Computed values

| formula | space group | system | method | remark | work function [eV] |
|---|---|---|---|---|---|
| V2HfMoO8 | Cmm2 | (100) surface, 9.8 Å film | r2SCAN | - | 5.22 |
| Ru3CoAl4 | - | (100) thin film, film thickness ~8 Å, {110}-oriented with respect to the parent cubic axes, Ni in place of the outermost Al | r2SCAN | doubtful | 4.78 |
| PdNi4Cu4 | I4/mmm | (001) surface, 3.5 Å thick layer | PBEsol | - | 5.03 |
| MgIrRhAl | F-43m | (110) surface, 4.3 Å thick layer | vdW-DF2 | - | 4.70 |
| HfTaSnSe6 | Cm | freestanding sheet, thickness of 2 layers | r2SCAN+D3(BJ)-ATM+SOC | doubtful | 5.36 |
| Au4Ag5In | C2/m | (100) surface, 14.5 Å film | HSE12 | doubtful: the k-mesh, or the interpolation on it, may be too coarse | 4.37 |
| Co2GaGe | Fm-3m | (110) surface, 4.0 Å thick layer | PBEsol | - | 4.91 |
| MnPd4 | I4/m | (001) surface, 7.8 Å thick layer | r2SCAN | not the ground state | 4.74 |
| Sn3BiTe4 | R-3m | (10-10) surface, 6.6 Å thick layer | PBEsol | - | 4.04 |
| Y5Sc4Rh4 | I4/m | (101) surface, 11.8 Å thick layer | HSE06 | - | 3.06 |
| Hf2ZrNi | Pnma | (100) surface, 8.8 Å thick layer | WC | - | 3.07 |
| Ag4SnSb | P4/mmm | (110) surface, 10.5 Å thick layer | r2SCAN+D3(BJ) | - | 4.39 |